DFT results

With DFT-PBEsol, we obtain for CsNO2 [#5] a transverse speed of sound in a polycrystal of 1.053 km/s and an elastic Debye temperature of 122.3 K.
Calculations on GaAl4N5 [I-4] with DFT-PBEsol yield a transverse speed of sound in a polycrystal of 5.476 km/s and an elastic Debye temperature of 823.0 K.
Calculations on La2Mn4AlGa3C2 [I4mm] with MACE-MPA-0 (machine-learned potential) yield a transverse speed of sound in a polycrystal of 3.186 km/s and an elastic Debye temperature of 422.5 K.
Calculations on YTl2BiSeS3 [Pm] with SevenNet-0 (machine-learned potential) yield a transverse speed of sound in a polycrystal of 1.553 km/s and an elastic Debye temperature of 170.3 K.
Calculations on AsSb5Y3Zr3 [#8] with PET-MAD-S 1.6 (machine-learned potential) yield a transverse speed of sound in a polycrystal of 2.438 km/s and an elastic Debye temperature of 272.4 K.
Calculations on Cd2Hg2SSeTe2 [#6] with PET-OMat-S (machine-learned potential) yield a transverse speed of sound in a polycrystal of 1.455 km/s and an elastic Debye temperature of 152.6 K.
With DFT-PBEsol, we obtain for InSSe [#14] a transverse speed of sound in a polycrystal of 1.757 km/s and an elastic Debye temperature of 197.8 K.
With DFT-PBEsol, we obtain for ScAlIr2 [P4/mmm] a transverse speed of sound in a polycrystal of 2.779 km/s and an elastic Debye temperature of 376.9 K.
Calculations on Mo3Nb2Ta4W3 [#139] with PET-OMat-S (machine-learned potential) yield a transverse speed of sound in a polycrystal of 2.072 km/s and an elastic Debye temperature of 270.8 K.
Calculations on K2NaBr3 [Immm] with vdW-DF yield a transverse speed of sound in a polycrystal of 1.895 km/s and an elastic Debye temperature of 192.6 K.
With DFT (LDA), we obtain for Al3As2P [#156] a transverse speed of sound in a polycrystal of 3.584 km/s and an elastic Debye temperature of 426.6 K.
With DFT-PBEsol, we obtain for NbW [#67] a transverse speed of sound in a polycrystal of 2.596 km/s and an elastic Debye temperature of 340.6 K.
Calculations on MgSeO [P213] with DFT-PBEsol yield a transverse speed of sound in a polycrystal of 3.130 km/s and an elastic Debye temperature of 424.0 K.
With DFT-PBEsol, we obtain for Al3As4BiGa2InSb [#8] a transverse speed of sound in a polycrystal of 2.447 km/s and an elastic Debye temperature of 274.0 K.
With DFT-PBEsol, we obtain for Rh4SSc4Te3 [#215] a transverse speed of sound in a polycrystal of 2.556 km/s and an elastic Debye temperature of 317.9 K.
Calculations on SnPb4SeTe4 [C2/m] with DFT-PBEsol yield a transverse speed of sound in a polycrystal of 1.878 km/s and an elastic Debye temperature of 195.7 K.